Computed values

HfO$_2$/N-incorporated SiO$_2$ on (001) silicon, Si atom (bonded to 3 N at 1.70 to 1.74 Å and 1 O at 1.72 Å; 0.3 Å into the amorphous HfO2 from the SiO2/HfO2 interface nearest the channel's lower face) in a stack | HSE06 ΔSCF (remark: atoms' shifts narrowly missed their lab check; one small model of the interface; the frozen core made Si's shifts 12% too large in test molecules; includes this model's interface dipole) | Si 2p binding energy shift relative to the average inside the Si layer: 1.99 eV